Simulation summary

BaCaZr2O6 (Imm2) by HLE16 → ε_∞ (isotropic average) 4.390, directionally averaged long-wavelength refractive index 2.095